Simulation summary

HSE06 run on Sm3Fe4ThO12 in P1 (remark: 4f levels left out) finished: calculated minimum vertical gap between the valence and conduction bands = 1.90 eV
PBE0 run on Mg2(BO3)F in Pnma finished: calculated minimum vertical gap between the valence and conduction bands = 7.30 eV, mass density = 3.08 g/cc, energy above the convex hull of competing phases = 5 meV/atom
HSE06 run on K2BaI4 in I-42d finished: calculated minimum vertical gap between the valence and conduction bands = 4.95 eV
HSE06 run on LaSn2IBr6 in P2_1 finished: calculated minimum vertical gap between the valence and conduction bands = 3.60 eV
HSE06 run on sodium monophosphide in P2_12_12_1 finished: calculated minimum vertical gap between the valence and conduction bands = 1.59 eV
HSE06 run on BaSrLaI7 in C2/m finished: calculated minimum vertical gap between the valence and conduction bands = 3.44 eV
HSE06 run on Cs2KAgF6 in I4/mmm finished: calculated minimum vertical gap between the valence and conduction bands = 1.97 eV
HSE06 run on RbNa2AuS2 in C2/c finished: calculated minimum vertical gap between the valence and conduction bands = 3.55 eV, mass density = 3.99 g/cc, energy above the convex hull of competing phases = 22 meV/atom
PBE run on NaLuSi2O6 in C2/c finished: calculated minimum vertical gap between the valence and conduction bands = 4.69 eV
HSE06 run on KNaIn2Po4 in P4/mcc finished: calculated minimum vertical gap between the valence and conduction bands = 0.94 eV
HSE06 run on indium oxyfluoride in Fddd finished: calculated minimum vertical gap between the valence and conduction bands = 3.11 eV
HSEsol run on CuPS in C2/c finished: calculated minimum vertical gap between the valence and conduction bands = 1.71 eV, mass density = 4.02 g/cc, energy above the convex hull of competing phases = 55 meV/atom
HSE06 run on sodium polonide in Fm-3m finished: calculated minimum vertical gap between the valence and conduction bands = 1.99 eV
HSE06 run on Ag2HgO2 in P4_32_12 finished: calculated minimum vertical gap between the valence and conduction bands = 1.39 eV
r2SCAN run on CsAgH2 in I4/mcm finished: calculated minimum vertical gap between the valence and conduction bands = 2.66 eV
r2SCAN+U+rVV10 run on Cs2MnVI6 in Fm-3m finished: calculated minimum vertical gap between the valence and conduction bands = 1.81 eV
HSE06 run on Rb3AgO2 in Ibam finished: calculated minimum vertical gap between the valence and conduction bands = 2.83 eV
HSE06 run on rhombohedral antimony(III) telluride finished: calculated minimum vertical gap between the valence and conduction bands = 0.43 eV
HSE06 run on NaMgF3 in P213 finished: calculated minimum vertical gap between the valence and conduction bands = 8.84 eV
HSE06 run on CaZrAsN in P4/nmm finished: calculated minimum vertical gap between the valence and conduction bands = 0.39 eV
HSE06 run on ThTaO4Cl in P21/m finished: calculated minimum vertical gap between the valence and conduction bands = 5.44 eV
HSE06 run on BaMg2Br6 in P-31m finished: calculated minimum vertical gap between the valence and conduction bands = 5.69 eV
r2SCAN+U run on K3FeO2(O2) in C2/c finished: calculated minimum vertical gap between the valence and conduction bands = 2.97 eV
r2SCAN+U+rVV10 run on alpha-NaVO2 finished: calculated minimum vertical gap between the valence and conduction bands = 1.44 eV